Calculated properties

PET-OMat-S (machine-learned potential) predicts that Hf1 Nb2 Se8 Ti1 (C2/m) (remark: doubtful: it includes the strain energy of another functional's geometry) has a ΔE_f of -0.99 eV per atom.